DFT results

AuGe4Te5 (space group No. 139) was studied in r2SCAN+rVV10, where its ρλ along the worst axis equals 33.4 ×10⁻¹⁶ Ω m².

KFe2Se3 (space group No. 63) was studied in r²SCAN, where its net magnetic moment μ equals 0.0 μB per atom.

Y3HfRu4 (space group No. 123) was studied in r²SCAN, where its width of the energy range where the principal components of Re ε differ in sign equals 0.00 eV and its mean imaginary part of the interband dielectric function from 800 to 2500 nm equals 15.

Y6CoZn5 (space group Immm) was studied in r²SCAN, where its μ_0M equals 0.002 T and its spin polarization at E_F equals 4 %.

Na3MnNp2Te6 (space group C2/m) was studied in r2SCAN+rVV10, where its calculated E_CBM − E_VBM in the gapped spin channel equals 2.01 eV.

Ba3Al2HfO8 (space group No. 164) was studied in r²SCAN, where its G-modulus equals 61.9 GPa, its Young's modulus of elasticity equals 157 GPa, its Poisson coefficient equals 0.27, its theoretical density equals 6.05 g/cc, its bulk modulus of elasticity equals 112 GPa and its A^U equals 0.81.

Rb2Dy2US6 (space group No. 12) was studied in r2SCAN+rVV10, where its atomic volume equals 29 Å³/atom.

Zn3Al (space group No. 123) was studied in r²SCAN, where its mean Zn Bader volume equals 15.1 Å3 and its mean Al Bader volume equals 13.9 Å3.

C12H15NO4S (space group P-1) was studied in r2SCAN+rVV10, where its average C Bader charge equals 0.17 e, its average H Bader charge equals 0.09 e, its average O Bader charge equals -1.29 e, its average N Bader charge equals -1.46 e and its average S Bader charge equals 3.17 e.

Within r²SCAN, TlGdMo2O8 (space group No. 164) is found to have a Gd 4f orbital occupancy per atom of 7.1, a VBM-referenced center of mass of the occupied Gd 4f partial DOS of -1.93 eV, a Mo 4d orbital occupancy per atom of 3.4, a VBM-referenced center of mass of the occupied Mo 4d partial DOS of -3.55 eV, an O 2p orbital occupancy per atom of 4.7 and a VBM-referenced center of mass of the occupied O 2p partial DOS of -1.83 eV.

CsKHfSe3 (space group No. 15) was studied in r2SCAN+rVV10, where its hole effective mass at 18° from [10−1] equals 0.61 m0 and its hole effective mass at 14° from [101] equals 1.3 m0.

Within r²SCAN, NASICON-type RbSn2(PO4)3 is found to have a single-crystal elastic constant C15 of 1.5 GPa.

Within r²SCAN, yttrium indium oxide (space group No. 194) is found to have a pressure derivative of the band gap of 26.9 meV/GPa, a calculated hydrostatic deformation potential of the gap (dE_g/dlnV) of -4.26 eV and a bulk modulus of elasticity of 158 GPa.

LiAl2Br8 (space group No. 12) was studied in HSE, where its calculated VBM–CBM gap equals 0.0 eV.

SrYCu2 (space group P4/mmm) was studied in r²SCAN, where its real relative permittivity (n² − k²) at 633 nm equals 0.24 and its ε_2 at 633 nm equals 7.2.

Within r²SCAN, VGaAl2 (space group I-4m2) is found to have a ρλ along the worst axis of 155 ×10⁻¹⁶ Ω m².